pristine W(110), surface W atom (bonded to H and 10 W, and to C and Zr of the adsorbate; level with the adsorbate-free surface's top heavy atom) beside reacted Zr(NMe2)4 (split into C8H23N4Zr (on W) and H (on W)), coverage 0.88 per nm² by RPBE ΔSCF on r²SCAN+rVV10 geometries (remark: its lab check passed, but had no case like this; other products may be lower) -> core-level W 4f7/2 binding energy (from the Fermi level, calibrated to one measured line) 31.17 eV, core-level W 4f7/2 binding-energy shift (relative to the substrate's own line) -0.22 eV